First-principles data

Crystal & Space group & Functional & Result \\
\hline
Mg3NpZr2N6 & C2/m, #12 & r²SCAN shifted to the HSE06 gap & index of refraction along b at a wavelength of 589 nm 2.73; 589 nm refractive index for polarization 37° off the c-axis 2.72; index of refraction at 48° to the a-axis for a wavelength of 589 nm 3.07 \\
Tl4GeSiSe6 & P1, #1 & r²SCAN+rVV10 & avg. Bader vol. (Tl) 31.0 Å³; avg. Bader vol. (Ge) 15.2 Å³; avg. Bader vol. (Si) 8.3 Å³; avg. Bader vol. (Se) 32.9 Å³ \\
Sc8Al & I4/mmm, #139 & r2SCAN & maximum spin moment within an atomic sphere 0.40 μ_B; energy change from the most favourable altermagnetic order to the most favourable competing order -24 meV per magnetic atom \\
TiRhIn & P4/mmm, #123 & r2SCAN & electron occupation of the 5p subshell per indium atom 2.3; occupied In 5p band center relative to the Fermi level -3.64 eV \\
Zr4MnFe3 & P4/mmm, #123 & r2SCAN & interband imaginary permittivity ε″ at 0.5 eV 54; interband imaginary permittivity ε″ at 0.75 eV 26; interband imaginary permittivity ε″ at 1 eV 22; interband imaginary permittivity ε″ at 1.25 eV 21; interband imaginary permittivity ε″ at 1.5 eV 19; interband imaginary permittivity ε″ at 2 eV 15 \\
Ba3DyRhO6 & R-3c & r2SCAN & average electron effective mass 2.90 mₑ \\
Rb2Ta(IO3)6 & R-3 & r2SCAN & ω_p 1.17 eV; rms electron group velocity at E_F 1.90 ×10⁵ m/s; figure of merit ρ_0λ 71.3 ×10⁻¹⁶ Ω m²; smallest intraband plasma frequency 0.78 eV; plasma frequency along the direction where it is highest 1.32 eV; ρλ product along the best axis 56.5 ×10⁻¹⁶ Ω m² \\
CaSc3Pd4 & R-3m, #166 & r2SCAN & volume per atom 18.8 Å3/atom \\